Simulation summary

crystal & system & theory & remark & result \\
\hline
bare Mo(110) slab & reaction MoCl5 → MoCl4* + Cl* at a full inhibitor layer of pivalic acid (bound by tBuCOOH → C5H9O* + O* + ½ H2; 2.6 per nm²), at a gas pressure of 10 Pa, in a 1.54 nm² simulation cell & transition-state theory on rev-vdW-DF2//r2SCAN+rVV10 & not checked against measurements; from a constrained structure, not a true saddle; other bonds change too; the inhibitors move aside, over an unknown barrier; the top may be a constrained point on the way into the layer; with estimated vibrations & log10 of the reverse rate constant in s⁻¹ (400 °C) 5.0 \\
TiN (100), bare & reaction W(CO)6 → W(CO)5* + CO* at a full inhibitor layer of butanethiol (bound by BuSH → C4H9S* + ½ H2; 5.6 per nm²), less one molecule per cell,, at a gas pressure of 10 Pa, in a 1.78 nm² simulation cell & transition-state theory on r2SCAN+rVV10 & not checked against measurements; an unconfirmed saddle; other bonds change too; the reference layer relaxed to a lower form; with estimated vibrations & log10 of the reverse rate constant in s⁻¹ (250 °C) -0.4 \\